DFT results

We ran HSE06-D3(BJ)//r2SCAN+rVV10 on the reaction SiH2(g) → SiH2* (addition to dangling bonds; the Si atom bridges the two sites) at two neighbouring atoms of a step's edge (bare Si and bare Si) on Si(001)-(2×1):H surface with SB steps of the nonrebonded type, bare only at the reaction site (4.73 nm² slab cell) (remark: r2SCAN+rVV10 missed its lab check on barriers; a barrierless path may exist; a spin crossing wasn't calculated; its electronic state is in doubt) and found that its Ea from the adsorbed state is 0.07 eV.
When the reaction AcOH → OAc* + H* (by O-H scission, opening one of the surface's Si-O bonds; AcOH = acetic acid) on a-SiO2 (4.1 OH/nm²) (lateral cell area: 1.45 nm²) is calculated with r2SCAN+rVV10 (remark: this method missed its lab check on barriers; a lower path may exist; one patch of a glass that a learned potential made; the slab has a lower form), the activation barrier relative to the adsorbed state is 1.51 eV and the energy of the transition state with respect to the separated reactants is 0.41 eV.